DFT results

When an O atom (of a hydroxyl; neighbours Ga at 2.02 Å (which has 5 O), Zn at 2.02 Å (5 O), Ga at 2.08 Å (5 O); H at 0.970 Å; 0.97 Å from the defect) at interstitial H (charge +1; as a hydroxyl; nearest metals Ga at 2.4 Å, Ga at 2.7 Å, Zn at 2.7 Å, Ga at 2.8 Å and Ga at 3.2 Å) in amorphous InGaZnO4 (1 eV broadening, energy scale calibrated to ZnO's measured peak) is calculated with r2SCAN with half a core hole (remark: such values missed their lab check; a learned potential made the glass; includes a lasting rearrangement of the glass), the X-ray absorption onset E_onset at the O K edge (0.25 Mb criterion) is 534.78 eV, the O K-edge absorption centroid position in the 528–548 eV window is 540.65 eV, the 1st peak energy in O K-XANES (of 3 peaks) is 536.6 eV, the photon energy of O K-edge absorption peak 2 of 3 is 538.8 eV and the energy of the 3rd of 3 absorption maxima at the oxygen K edge is 542.9 eV.